DFT results

We ran GW (G0W0@r2SCAN) on Hg substituting for Cd (next to 4 Se) in Cd3Zn2Se2Te3 [Cm] (1 in 9) and found that its computed largest gap near E_F is 1.183 eV and its computed HOMO-LUMO energy gap ΔE_HL is 1.183 eV.
When BiBa2KO [P4/mmm] is calculated with HSE, the computed largest gap near E_F is 0.727 eV and the computed HOMO-LUMO energy gap ΔE_HL is 0.727 eV.
We ran RS-DDH on F_{O} (site 1 of 3) in lithium manganate(V) (Li3MnO4) [Pmn21] (x_F = 6.25%) and found that its computed largest gap near E_F is 4.550 eV, its computed HOMO-LUMO energy gap ΔE_HL is 4.550 eV, its net spin magnetization integrated over the cell is 9 Bohr magnetons and its largest local spin magnetic moment μ_spin is 2.499 Bohr magnetons.
We ran HSE on I_{Br} (site 1 of 2) in SnAg2GeBr6 [R3] (on 1 of 18 sublattice sites) and found that its computed largest gap near E_F is 3.375 eV and its computed HOMO-LUMO energy gap ΔE_HL is 3.375 eV.
When Ga_{Pt} in pyrite-type platinum pernitride (on 1 of 16 sublattice sites) is calculated with HSE, the computed largest gap near E_F is 2.212 eV and the computed HOMO-LUMO energy gap ΔE_HL is 0.000 eV.
We ran RS-DDH on a neutral H interstitial in Cd3Zn5Se8 [Pmm2] (32-atom cell) (remark: doubtful) and found that its computed largest gap near E_F is 0.273 eV, its net spin magnetization integrated over the cell is 0.500 Bohr magnetons and its largest local spin magnetic moment μ_spin is 0.254 Bohr magnetons.
We ran HSE06+SOC on 4H-zinc sulfide [P63mc] and found that its computed largest gap near E_F is 3.409 eV and its computed HOMO-LUMO energy gap ΔE_HL is 3.409 eV. Experiment gives it a band gap of 3.85 eV (4H).
We ran r2SCANh on P substituting for N (next to 4 Hf) in LaCuHf2N4 [Cmcm] (1 in 16) and found that its computed largest gap near E_F is 1.016 eV and its computed HOMO-LUMO energy gap ΔE_HL is 1.016 eV.
We ran AM05 on BiCrF6 [R-3] and found that its computed largest gap near E_F is 1.481 eV and its computed HOMO-LUMO energy gap ΔE_HL is 1.481 eV.
We ran DFT-LDA on magnesium sulfide (MgS) [Pmmn] and found that its computed largest gap near E_F is 3.257 eV and its computed HOMO-LUMO energy gap ΔE_HL is 3.257 eV.
We ran HSE on ZrCs2Cl4Br2 [C2/m] and found that its computed largest gap near E_F is 4.473 eV and its computed HOMO-LUMO energy gap ΔE_HL is 4.473 eV.
When Ti substituting for Bi in CsLi2BiBr6 [R-3] (1 in 4) is calculated with HSE (remark: doubtful), the computed largest gap near E_F is 2.791 eV.
When neutral Li_{i} in SnRaF6 [R-3] (periodic cell with 24 atoms) is calculated with HISS, the computed largest gap near E_F is 5.454 eV, the computed HOMO-LUMO energy gap ΔE_HL is 1.885 eV, the net spin magnetization integrated over the cell is 1 Bohr magnetons and the largest local spin magnetic moment μ_spin is 0.268 Bohr magnetons.
When Br_{S} (site 3 of 3) in SnAgLa3S7 [P63] (on 1 of 28 sublattice sites) is calculated with HSE (remark: doubtful: a missing or small moment may come from starting with too little spin, or none), the computed largest gap near E_F is 2.493 eV and the computed HOMO-LUMO energy gap ΔE_HL is 0.000 eV.
When Cd7Se3Te4 [R3m] is calculated with HSE, the computed largest gap near E_F is 1.039 eV and the computed HOMO-LUMO energy gap ΔE_HL is 1.039 eV.
We ran HSE on Sb substituting for Bi in Ca2BiAsO6 [Cmc21] (1 in 4) and found that its computed largest gap near E_F is 4.171 eV and its computed HOMO-LUMO energy gap ΔE_HL is 4.171 eV.
When neutral Se_{Sn} (site 2 of 3) in PtSn3S4Se4 [P1] (periodic cell with 24 atoms) is calculated with r2SCAN+D3(BJ), the computed largest gap near E_F is 0.883 eV and the computed HOMO-LUMO energy gap ΔE_HL is 0.883 eV.
We ran HSE on Al_{Ga} (site 2 of 2) in famatinite Ga3InAs4 (on 1 of 12 sublattice sites) and found that its computed largest gap near E_F is 1.057 eV and its computed HOMO-LUMO energy gap ΔE_HL is 1.057 eV. Experimentally, In0.25Ga0.75As (alloy, F-43m) has a band gap of 1.18 eV (film, strained on GaAs, optical measurement).
When NaMgSb [P4/nmm] is calculated with revPBE0, the computed largest gap near E_F is 2.314 eV and the computed HOMO-LUMO energy gap ΔE_HL is 2.314 eV.
We ran HSE on neutral As_{i} in MgAs2O6 [P-31m] (periodic cell with 27 atoms) and found that its computed largest gap near E_F is 1.669 eV and its computed HOMO-LUMO energy gap ΔE_HL is 0.000 eV.
We ran HSE on neutral O_{i} in Zn5CdS5Se [R3] (periodic cell with 24 atoms) and found that its computed largest gap near E_F is 2.990 eV and its computed HOMO-LUMO energy gap ΔE_HL is 2.990 eV.
We ran HSE on neutral Cu_{i} in MnGeCl4 [C2/m] (periodic cell with 36 atoms) and found that its computed largest gap near E_F is 2.960 eV, its computed HOMO-LUMO energy gap ΔE_HL is 0.303 eV, its net spin magnetization integrated over the cell is 29 Bohr magnetons and its largest local spin magnetic moment μ_spin is 4.593 Bohr magnetons.
We ran HSE on H6AlO4Br [C2/c] and found that its computed largest gap near E_F is 6.136 eV and its computed HOMO-LUMO energy gap ΔE_HL is 6.136 eV.
When Co_{Si} in tribarium silicate (Ba3SiO5) [I4/mcm] (on 1 of 4 sublattice sites) is calculated with r2SCAN+rVV10, the computed largest gap near E_F is 2.012 eV and the computed HOMO-LUMO energy gap ΔE_HL is 0.888 eV.